DFT results

layered hexagonal ZnO, held flat, epitaxially strained to the (0001) plane of the wurtzite phase at 0% biaxial strain by HSE06 on r2SCAN+rVV10 geometries (remark: this method missed its lab check) → theoretical band gap 2.86 eV
polar orthorhombic (Pca21) ZrO2 with Mg on 3.12% of the cation sites and compensating vacancies on 1.56% of the O sites, clamped to the polar phase's (111) plane at -3% biaxial strain, in its own lowest orientation, one quasi-random Zr31MgO63 cell by HSE06 on r2SCAN+rVV10 geometries (remark: not checked against measurements) → theoretical band gap (counting any defect levels) 5.18 eV
Sc-doped tetragonal (P42/nmc) HfO2 with Sc on 6.25% of cation sites and compensating vacancies on 1.56% of O sites, +2% biaxial strain relative to the polar phase's (111) plane, lowest-energy orientation for this phase, one Hf30Sc2O63 SQS cell by r2SCAN+rVV10 (remark: not checked against measurements; the tetragonal cell is distorted, and is tetragonal only on average) → theoretical band gap (counting any defect levels) 4.47 eV
orthorhombic antipolar Hf0.5Zr0.5O2 (space group No. 61, Pbca) containing strontium on 3.12% of its cation sites and charge-balancing oxygen vacancies on 1.56% of its O sites, fully relaxed, single Zr16Hf15SrO63 SQS by HSE06 on r2SCAN+rVV10 geometries (remark: not checked against measurements) → theoretical band gap (counting any defect levels) 5.60 eV
P21/c Hf0.5Zr0.5O2 with 6.25% of the cations replaced by Sc, charge-balanced by O vacancies at 1.56% site concentration, -2% biaxial strain relative to the polar phase's (111) plane, lowest-energy orientation for this phase, one Hf15Zr15Sc2O63 SQS cell by HSE06 on r2SCAN+rVV10 geometries (remark: not checked against measurements; the monoclinic phase is strongly distorted) → theoretical band gap (counting any defect levels) 5.35 eV
rutile-structured TiO2, P42/mnm phase under (001) epitaxial strain to match RhO2 by DD-PBE0 on r2SCAN+rVV10 geometries (remark: not checked against measurements) → theoretical band gap 3.03 eV
anatase TiO2 co-doped with 1 Ba on Ti and 2 F on O sites per 8 formula units, lowest-energy configuration found, relaxed to zero stress, space group P-42m by r2SCAN+rVV10 (remark: not checked against measurements) → theoretical band gap 2.38 eV
orthorhombic antipolar ZrO2 (space group No. 61, Pbca) containing lithium on 6.25% of its cation sites and charge-balancing oxygen vacancies on 4.69% of its O sites, fully relaxed, single Zr30Li2O61 SQS by HSE06 on r2SCAN+rVV10 geometries (remark: not checked against measurements) → theoretical band gap (counting any defect levels) 5.28 eV
tetragonal (P42/nmc) ZrO2 with Al on 6.25% of the cation sites, Gd on 6.25% of the cation sites and compensating vacancies on 3.12% of the O sites, stress-free, one quasi-random Zr28Al2Gd2O62 cell by HSE06 on r2SCAN+rVV10 geometries (remark: not checked against measurements; 4f levels left out) → theoretical band gap (counting any defect levels) 5.51 eV
polar orthorhombic (Pca21) Hf0.5Zr0.5O2 with Ge on 6.25% of the cation sites, (001) film at -1% biaxial strain, one quasi-random Hf15Zr15Ge2O64 cell, uniform polarization reversal with the polar and spacer layers swapping roles by HSE06 on r2SCAN+rVV10 geometries → theoretical band gap (at the transition state) 5.75 eV
Ca and Si co-doped wurtzite AlN (8.33% and 8.33% of cation sites, respectively), (0001) film, in-plane biaxial strain +2%, a single quasi-random Al40Ca4Si4N48 configuration, best (lowest) unconstrained path found for reversing P in 48 f.u. by HSE06 on r2SCAN+rVV10 geometries → theoretical band gap (at the transition state) 4.06 eV
Pca2₁ Hf0.5Zr0.5O2 with 12.5% Ce on the cation sites, fully relaxed, single Hf14Zr14Ce4O64 SQS by HSE06 on r2SCAN+rVV10 geometries (remark: not checked against measurements) → theoretical band gap (counting any defect levels) 3.87 eV